Crystal	Space group	Functional	net magnetization [μB/atom]
Ba2CdScTe4I	Cmc21	DFT-r2SCAN	0.00
hexagonal AuGaO2	P6_3/mmc	DFT-r2SCAN	0.00